Calculated properties

Calculations on gaseous SiOBr (name: bromooxosilicon) with ωB97M-V//ωB97X-D3(BJ) yield a contribution of bromine 4p atomic orbitals to the molecular orbital holding the excess electron in the relaxed anion of 32 %, a contribution of oxygen 2p atomic orbitals to the molecular orbital holding the excess electron in the relaxed anion of 25 %, a contribution of silicon 3s atomic orbitals to the molecular orbital holding the excess electron in the relaxed anion of 25 %, a contribution of silicon 3p atomic orbitals to the molecular orbital holding the excess electron in the relaxed anion of 13 %, an excess-electron MO fraction outside the free atoms' occupied AO shells (optimized anion) of 4 % and a r_rms of the extra electron's orbital in the relaxed anion of 2.1 Å.